Calculated properties

When the neutral H interstitial in Nb2AlC MAX phase (32-atom supercell, referenced to the pure elements) is calculated with PBE, the formation enthalpy is 0.2 eV.
When a neutral Al-on-Ga antisite (site 4 of 5) in Ga5AlN4P2 (P3m1) (36-atom cell, from the pure elements) is calculated with PW91 (remark: doubtful: it includes the strain energy of another functional's geometry), the formation enthalpy is -1.7 eV.
We ran r2SCAN on a neutral Al vacancy (site 2 of 2) in InGaAl2O6 (R3) (40-atom cell, from the pure elements) (remark: doubtful: it includes the strain energy of another functional's geometry) and found that its formation enthalpy is 12.4 eV.
We ran PBEsol on the neutral Na vacancy in NaAlI4 (#62) (24-atom supercell, referenced to the pure elements) and found that its formation enthalpy is 3.4 eV.
When a neutral P-on-Al antisite in CuPt-type In0.5Al0.5P (28-atom supercell, referenced to the pure elements) is calculated with PBE, the formation enthalpy is 2.8 eV.
When a neutral As vacancy (next to 2 Al and 2 Ga) in InGaAlAs3 (Imm2) (30-atom cell, from the pure elements) is calculated with PBE+D3 (remark: doubtful: it includes the strain energy of another functional's geometry), the formation enthalpy is 3.6 eV.
When a neutral W-on-Se antisite in ordered WS1.5Se0.5 (#156) (24-atom supercell, referenced to the pure elements) is calculated with MACE-MPA-0 (machine-learned potential) (remark: doubtful: it includes the strain energy of another functional's geometry), the formation enthalpy is 4.5 eV.
We ran MS2 on a neutral P-on-In antisite in ordered In0.25Ga0.5Al0.25P (#38) (32-atom supercell, referenced to the pure elements) (remark: doubtful: it includes the strain energy of another functional's geometry) and found that its formation enthalpy is 2.6 eV.
We ran PET-OMat-S (machine-learned potential) on the neutral Ru vacancy (site 4 of 5) in Ru5Pt3 (#25) (in the platinum-rich limit, using a cell of 32 atoms) and found that its formation enthalpy is 1.8 eV.
When a neutral Ga-on-In antisite (site 2 of 2) in ordered In0.5Ga0.5As0.5Sb0.5 (#6) (32-atom supercell, referenced to the pure elements) is calculated with PBEsol (remark: doubtful: it includes the strain energy of another functional's geometry), the formation enthalpy is 0.0 eV.
When the neutral As vacancy (site 2 of 2) in ordered Ga0.5Al0.5Sb0.25As0.75 (#38) (48-atom supercell, referenced to the pure elements) is calculated with PBEsol, the formation enthalpy is 3.5 eV.
When a neutral Zn-on-Mg antisite (site 1 of 2) in ordered Mg0.4Zn0.6S (#8) (30-atom supercell, referenced to the pure elements) is calculated with MACE-MPA-0 (machine-learned potential), the formation enthalpy is 1.2 eV.